Computed values

Crystal; Symmetry; Theory; Hyperbolic bandwidth [eV]; Interband ε2 averaged over 800–2500 nm
rhombohedral Au6CuBa2Ge; R-3m; r2SCAN; 0.00; 25
orthorhombic Mo2WSc; Imm2; r2SCAN; 0.00; 46
Pt2Al; Pmma; r2SCAN; 0.00; 37
trigonal Zn2Cu2MgSr; P-3m1; r2SCAN; 0.47; 18
orthorhombic Cu3CaSr; Cmcm; r2SCAN; 0.00; 27
tetragonal ScCu2Bi2O4Se2; I4/mmm; r2SCAN+rVV10; 0.43; 5.4
tetragonal Zn2AuPt; I4/mmm; r2SCAN; 0.00; 18
tetragonal Mg3La2Sr; P4/mmm; r2SCAN; 0.00; 37